Relaxed structures from a DFT study of the reaction SiH3N(CH3)2* → N(CH3)2* + SiH3* on Ni/Si-terminated NiSi(111) precovered with 1.9 (EtCp) per nm²

They can include metastable forms and reference structures, such as a clean host or a free molecule. Learned potentials proposed many of the starting structures, and made any amorphous part.

A slab (C21H27Ni56Si64), relaxed in rev-vdW-DF2 with the first 68 atoms held:
168
Lattice="12.7812 0 0 -2.3901 12.0786 0 0 0 27.5" pbc="T T F"
Si 12.391 1.375 6
Si 5.402 4.395 6
Si 11.195 7.415 6
Si 4.207 10.434 6
Ni 7.761 0.351 6.214
Ni 0.773 3.371 6.214
Ni 6.566 6.391 6.214
Ni -0.422 9.41 6.214
Si 2.795 2.331 6.349
Si 8.588 5.351 6.349
Si 1.6 8.37 6.349
Si 7.393 11.39 6.349
Si 8.068 2.721 6.425
Si 1.08 5.741 6.425
Si 6.873 8.76 6.425
Si -0.115 11.78 6.425
Ni 10.09 1.681 6.56
Ni 3.102 4.701 6.56
Ni 8.895 7.721 6.56
Ni 1.907 10.74 6.56
Si 5.46 0.657 6.774
Si 11.253 3.677 6.774
Si 4.265 6.697 6.774
Si 10.058 9.716 6.774
Ni 4.741 2.824 7.511
Ni 10.534 5.844 7.511
Ni 3.546 8.863 7.511
Ni 9.339 11.883 7.511
Ni 1.213 1.257 7.78
Ni 7.007 4.277 7.78
Ni 0.018 7.296 7.78
Ni 5.811 10.316 7.78
Si 7.483 0.404 8.517
Si 0.494 3.424 8.517
Si 6.288 6.443 8.517
Si -0.701 9.463 8.517
Ni 8.646 2.4 8.731
Ni 1.658 5.42 8.731
Ni 7.451 8.439 8.731
Ni 0.463 11.459 8.731
Si 10.668 1.36 8.866
Si 3.16 1.75 8.942
Si 3.68 4.379 8.866
Si 8.953 4.77 8.942
Si 9.473 7.399 8.866
Si 1.965 7.789 8.942
Si 2.485 10.419 8.866
Si 7.758 10.809 8.942
Ni 5.182 0.71 9.077
Ni 10.975 3.73 9.077
Ni 3.987 6.749 9.077
Ni 9.78 9.769 9.077
Si 6.345 2.706 9.291
Si -0.643 5.725 9.291
Si 5.15 8.745 9.291
Si -1.838 11.765 9.291
Ni -0.167 1.853 10.028
Ni 5.627 4.873 10.028
Ni -1.362 7.892 10.028
Ni 4.432 10.912 10.028
Ni 9.087 0.286 10.296
Ni 2.099 3.305 10.296
Ni 7.892 6.325 10.296
Ni 0.903 9.345 10.296
Si 8.368 2.453 11.033
Si 1.38 5.472 11.033
Si 7.173 8.492 11.033
Si 0.185 11.512 11.033
Ni 9.536 4.463 11.243
Ni 2.537 7.465 11.236
Ni 3.74 1.453 11.264
Ni 8.344 10.505 11.272
Si 5.72 0.352 11.427
Si 11.025 0.796 11.424
Si 11.535 3.402 11.416
Si 4.054 3.784 11.438
Si 4.535 6.401 11.416
Si 10.354 9.415 11.417
Si 9.85 6.799 11.503
Si 2.848 9.811 11.474
Ni 6.079 2.716 11.57
Ni -0.903 5.754 11.603
Ni 4.885 8.753 11.567
Ni -2.131 11.785 11.562
Si 7.272 4.728 11.727
Si 6.06 10.769 11.72
Si 1.467 1.696 11.767
Si 0.25 7.777 11.774
Ni -0.491 9.943 12.539
Ni 7.619 0.88 12.595
Ni 0.661 3.877 12.605
Ni 6.443 6.913 12.589
Ni 9.918 2.333 12.813
Ni 2.933 5.309 12.809
Ni 8.75 8.382 12.828
Ni 1.762 11.347 12.856
Ni 11.457 0.375 13.623
Ni 4.58 3.362 13.642
Si 9.211 4.414 13.643
Si 2.21 7.346 13.642
Si 3.412 1.33 13.665
Ni 10.405 6.467 13.737
Ni 3.418 9.392 13.682
Si 7.931 10.411 13.654
Ni 1.065 1.515 13.928
Ni 6.874 4.698 13.863
Ni 5.648 10.725 13.859
Si -1.777 11.348 13.937
Si 6.735 2.495 14.007
Si 11.847 2.66 13.987
Si -0.164 5.55 14.05
Si 4.828 5.668 14.028
Ni -0.118 7.77 13.955
Si 5.574 8.521 14.014
Si 10.688 8.857 14.033
Si 3.637 11.715 14.088
Si 9.254 0.648 14.238
Si 2.339 3.581 14.216
Si 8.13 6.673 14.219
Si 1.201 9.579 14.224
C 7.079 1.682 15.737
C 0.157 4.622 15.734
C 5.924 7.668 15.722
C 11.999 3.387 15.788
C 5 6.425 15.824
C 6.189 0.419 15.879
C 1.584 4.033 15.948
C 8.522 1.154 15.971
C 7.361 7.119 15.951
H 11.014 3.608 16.227
H 5.189 0.635 16.285
H 4.016 6.652 16.265
H 9.18 1.905 16.442
C 0.03 2.354 16.515
H 6.826 2.421 16.52
H 8.85 4.573 16.493
H 2.249 4.72 16.495
H 8.011 7.837 16.477
H 5.674 8.396 16.513
H 3.237 1.766 16.553
C 1.334 2.712 16.635
H -0.079 5.326 16.554
C 5.837 5.438 16.585
C 7.136 5.816 16.68
C 4.638 11.58 16.724
H 7.76 10.925 16.75
C 5.924 11.995 16.806
H 12.397 1.405 16.863
H 5.441 4.493 16.968
H 4.238 10.669 17.173
C 2.429 1.933 17.291
C 8.254 5.04 17.305
C 7.08 11.36 17.514
H 2.053 0.937 17.577
H 9.728 6.634 17.554
H 7.833 4.209 17.896
H 10.065 0.086 17.986
H 6.178 9.461 18.118
H 3.442 3.629 18.237
C 9.202 5.884 18.164
C 3.028 2.647 18.511
H 9.965 5.247 18.636
C 6.722 10.308 18.56
H 3.842 2.05 18.947
H 8.656 6.411 18.961
H 7.629 9.906 19.033
H 2.266 2.809 19.288
H 6.086 10.737 19.348
